We ran r2SCAN on ZnCd2Al3Bi3S3 in Cm and found that its avg. NN distance at the S site (4 neighbors) is 2.534 Å.